Computed values

Calculations on Ba2PrSbO6 [Fm-3m] (+2.4% biaxial strain in the (110) plane, other dimensions held) with PBEsol (remark: doubtful: the average over energy may be far from the value at the Fermi level itself, and can even change the other way) yield a DOS within ~0.2 eV of EF of 0.576 states/eV per atom.